Calculated properties

W [Im-3m], Fe on W's site at the 1/2⟨111⟩ edge dislocation, Burgers vector 1/2⟨111⟩, line along ⟨112⟩, glide plane (110), one defect per 7.7 Å of line
functional: DFT-PBEsol
Fe nearest-neighbour distance at the dislocation core: 2.4 Å
Loewdin partial charge of the iron atom at the dislocation core: 0.33 e
distance from the dislocation core center to the most stable site: 1.1 Å
excess Voronoi volume of its most stable site in the clean dislocation core: -2.8 %

cubic Si [Fd-3m], interstitial Fe at the perfect 60° dislocation, Burgers vector 1/2⟨110⟩, line along ⟨110⟩, glide plane (111), core structure: glide set, with a 5/7 ring and its core atoms paired along the line, one defect per 15.4 Å of line
functional: DFT (r2SCAN)
remark: an electronic state is unsure
dNN(Fe), bulk, q = +1: 2.41 Å
Löwdin partial charge of Fe in the bulk for the +1 charge state: 0.77 e
m_Hirshfeld(Fe) in the bulk, q = +1: 2.46 μ_B